Simulation summary

TiNiGe (space group No. 62), (001) biaxial strain, ε = +1.5% by TM → strain energy per atom 5.552 meV/atom, mean biaxial stress (tension positive) 4.535 GPa
zincblende cadmium sulfide, +1.5% strain along [111], no Poisson relaxation by PET-OMAD-S (machine-learned potential) → strain energy per atom 1.645 meV/atom, axial stress under uniaxial loading (tensile positive) 1.404 GPa
strontium orthovanadate (space group No. 166), (101̄0) biaxial strain, ε = -1.5% by PBEsol → strain energy per atom 3.634 meV/atom, mean biaxial stress (tension positive) -2.869 GPa
GeBi₄Te₇ (space group No. 164), [11̄00], [0001] shear strain component = +3% by rVV10 → strain energy per atom 2.912 meV/atom, shear stress τ 0.907 GPa
YSc₃In₂N₆ (space group No. 156), (101̄0) biaxial strain, ε = +3% by PET-OMat-S (machine-learned potential) → strain energy per atom 24.40 meV/atom, mean biaxial stress (tension positive) 9.801 GPa
SrCuO₆I (space group No. 149), under uniaxial strain of +1.5% in the [11̄00] direction by AM05 (remark: doubtful) → strain energy per atom 0.029 meV/atom, axial stress under uniaxial loading (tensile positive) 0.607 GPa
Cd2Hg2ZnSe5 (space group R3m), +2.4% biaxial strain in the (10-10) plane by r²SCAN0 → strain energy per atom 7.983 meV/atom, mean biaxial stress (tension positive) 1.960 GPa
Pb4SnSTe4 (space group R-3m), -1% biaxial strain in the (10-10) plane by PET-OMAD-S (machine-learned potential) → strain energy per atom 1.000 meV/atom, mean biaxial stress (tension positive) -0.521 GPa
CsRbLi₂I₄ (space group No. 44), (100) biaxial strain, ε = +1% by PBEsol → strain energy per atom 0.563 meV/atom, mean biaxial stress (tension positive) 0.225 GPa
silver arsenate (space group No. 218), (001) biaxial strain, ε = +3% by r2SCAN → strain energy per atom 6.638 meV/atom, mean biaxial stress (tension positive) 2.313 GPa
Ti₃Mn₂Fe (space group No. 123), (001) biaxial strain, ε = -1.5% by PET-OMat-S (machine-learned potential) → strain energy per atom 6.344 meV/atom, mean biaxial stress (tension positive) -5.282 GPa
ScCo₃B₂ (space group No. 191), under uniaxial strain of +3% in the [112̄0] direction by MACE-MPA-0 (machine-learned potential) → strain energy per atom 7.815 meV/atom, axial stress under uniaxial loading (tensile positive) 8.006 GPa
AcZn₂PN₄ (space group No. 121), +2.25% biaxial strain in (100), no Poisson relaxation by PBEsol → strain energy per atom 12.66 meV/atom, mean biaxial stress (tension positive) 6.906 GPa
TiSiC₂ (space group No. 115), -1.5% strain along [110], no Poisson relaxation by LDA → strain energy per atom 2.429 meV/atom, axial stress under uniaxial loading (tensile positive) -3.671 GPa
barium zincate (space group No. 152), under uniaxial strain of -2.4% in the [0001] direction by rigid-ion Morse (force field) → strain energy per atom 1.789 meV/atom, axial stress under uniaxial loading (tensile positive) -1.379 GPa
silicon monosulfide (space group No. 36), (010) biaxial strain, ε = +1% by PBEsol+D3(BJ) → strain energy per atom 1.387 meV/atom, mean biaxial stress (tension positive) 1.186 GPa
Pb₃S₂Se (space group No. 15), -2.4% biaxial strain in (001), no Poisson relaxation by LDA → strain energy per atom 12.57 meV/atom, mean biaxial stress (tension positive) -3.509 GPa
LiAg₃I₄ (space group No. 121), (001) biaxial strain, ε = +2% by GFN1-xTB (tight binding) → strain energy per atom 2.280 meV/atom, mean biaxial stress (tension positive) 0.548 GPa
ilmenite-type ZnGeO3 (space group R-3), +2.4% biaxial strain in the (0001) plane by PBEsol → strain energy per atom 15.10 meV/atom, mean biaxial stress (tension positive) 9.905 GPa
3R-tungsten disulfide (space group No. 160), under uniaxial strain of -2.4% in the [11̄00] direction by GFN1-xTB (tight binding) (remark: doubtful: it relaxed to a cell whose proportions differ from the given one's by over 8%) → strain energy per atom 6.339 meV/atom, axial stress under uniaxial loading (tensile positive) -5.103 GPa
Cs₂PbBrI₃ (space group No. 71), (001) biaxial strain, ε = +1.6% by SevenNet-l3i5+D3(BJ) (machine-learned potential) → strain energy per atom 2.713 meV/atom, mean biaxial stress (tension positive) 0.524 GPa
MgCdHg4Te6 (space group P3m1), +0.5% biaxial strain in the (0001) plane by PBEsol → strain energy per atom 0.393 meV/atom, mean biaxial stress (tension positive) 0.364 GPa
Mg3BN3 (space group P4/mmm), +3% biaxial strain in the (001) plane by MACE-MPA-0 (machine-learned potential) → strain energy per atom 11.71 meV/atom, mean biaxial stress (tension positive) 5.585 GPa
BaCuSn₃ (space group No. 107), +1% biaxial strain in (100), no Poisson relaxation by MACE-MPA-0 (machine-learned potential) → strain energy per atom 1.711 meV/atom, mean biaxial stress (tension positive) 0.959 GPa
Sc₃GeSe₂ (space group No. 71), under uniaxial strain of +3% in the [100] direction by MACE-MPA-0 (machine-learned potential) → strain energy per atom 5.787 meV/atom, axial stress under uniaxial loading (tensile positive) 2.960 GPa
A15 Nb3Si (space group Pm-3n), +0.5% uniaxial strain along [110] by PET-MAD-S 1.6 (machine-learned potential) → strain energy per atom 0.226 meV/atom, axial stress under uniaxial loading (tensile positive) 0.860 GPa
MnP-type nickel monosilicide, under uniaxial strain of +1% in the [100] direction by GFN1-xTB (tight binding) (remark: doubtful: it relaxed to a cell whose proportions differ from the given one's by over 8%) → strain energy per atom 0.219 meV/atom, axial stress under uniaxial loading (tensile positive) 0.819 GPa
InGa₃P₃As (space group No. 38), +1% strain along [001], no Poisson relaxation by PBEsol → strain energy per atom 0.791 meV/atom, axial stress under uniaxial loading (tensile positive) 1.147 GPa
SbNbO₄ (space group No. 36), (001) biaxial strain, ε = +0.8% by PET-MAD-S 1.6+D3(BJ) (machine-learned potential) → strain energy per atom 1.180 meV/atom, mean biaxial stress (tension positive) 1.728 GPa
RbKSb2S4 (space group C2), +0.8% biaxial strain in the (001) plane by PBEsol → strain energy per atom 0.356 meV/atom, mean biaxial stress (tension positive) 0.229 GPa
ordered In₀.₂Ga₀.₈P (space group No. 160), under uniaxial strain of +2% in the [0001] direction by SG4 → strain energy per atom 3.689 meV/atom, axial stress under uniaxial loading (tensile positive) 2.919 GPa
ordered InP₀.₅As₀.₅ (space group No. 156), +2.4% biaxial strain in (0001), no Poisson relaxation by SevenNet-0 (machine-learned potential) → strain energy per atom 10.40 meV/atom, mean biaxial stress (tension positive) 2.299 GPa